Calculated properties

With r2SCAN+rVV10, we obtain for orthorhombic Cs<sub>2</sub>In<sub>2</sub>Cl<sub>5</sub> (Imma, #74) a minimum In–Cl interatomic distance of 2.62 angstrom and a minimum Cs–Cl interatomic distance of 3.58 angstrom.